1. monoclinic SrTi3O7 in Cm, H_i defect: derived from the study of a defect (r²SCAN, against HSE06's band edges), and from the study of self-trapping (r²SCAN, with the carrier's self-interaction removed) energy change on substituting a proton for a hole -1.86 eV
2. trigonal Ba3Al3TaSi2O14 in P321, H_i defect: derived from the study of a defect (r²SCAN, against HSE06's band edges), and from the study of self-trapping (r²SCAN, with the carrier's self-interaction removed) energy change on substituting a proton for a hole -1.10 eV
3. Sc2Mo3O12 in Ia-3d, interstitial H: derived from the study of a defect (r²SCAN, against HSE06's band edges), and from the study of self-trapping (r²SCAN, with the carrier's self-interaction removed) energy change on substituting a proton for a hole -1.91 eV
4. perovskite CaSnO3: derived from the study of a defect (r²SCAN, against HSE06's band edges), and from the study of self-trapping (r²SCAN, with the carrier's self-interaction removed) energy change on substituting a proton for a hole -1.37 eV
5. monoclinic ZrTa2O7 in Cm: derived from the study of a defect (r²SCAN, against HSE06's band edges), and from the study of self-trapping (r²SCAN, with the carrier's self-interaction removed) energy change on substituting a proton for a hole -1.19 eV
6. orthorhombic Y2Mo3O12 in Pbcn: derived from the study of a defect (r²SCAN, against HSE06's band edges), and from the study of self-trapping (r²SCAN, with the carrier's self-interaction removed) energy change on substituting a proton for a hole -1.68 eV